When Sc3AsSe3 (space group Pm-3m) is calculated with HSE06 hybrid DFT, the theoretical energy gap is 0.24 eV. We ran r2SCAN+U, with Eu²⁺ and U = 5 eV on EuSeO3 (space group R3m) and found that its position of the lowest unoccupied 4f level (r2SCAN+U) is 11.2 eV and its energy position of the topmost occupied 4f state from r²SCAN+U is 0.3 eV.